amorphous HfO2-SiO2-Ta2O5 (molar ratio 40.5:40.5:19) by DFT (r2SCAN) (remark: a learned potential made the glass) -> zero-frequency dielectric constant 10.337
amorphous Ge22Se53Te25 by DFT (r2SCAN) (remark: a learned potential made the glass) -> zero-frequency dielectric constant 11.133
amorphous SiO2-Al2O3-MgO (molar ratio 80.7:13.6:5.7) by DFT (r2SCAN) (remark: a learned potential made the glass) -> zero-frequency dielectric constant 4.759
amorphous B60N34H6 at 2.889 g/cm³ by DFT (r2SCAN) (remark: a learned potential made the glass) -> zero-frequency dielectric constant 10.208
amorphous Ge33Sb24Se24S19 by DFT (r2SCAN) (remark: a learned potential made the glass) -> zero-frequency dielectric constant 22.312
amorphous Al57Si23K20 oxide by DFT (r2SCAN) (remark: a learned potential made the glass) -> zero-frequency dielectric constant 6.677
amorphous Hf0.66Sc0.22Si0.12O1.33N0.37 by DFT (r2SCAN) (remark: a learned potential made the glass) -> zero-frequency dielectric constant 19.544
amorphous TiO2-SiO2 (molar ratio 67:33) by DFT (r2SCAN) (remark: a learned potential made the glass) -> zero-frequency dielectric constant 14.458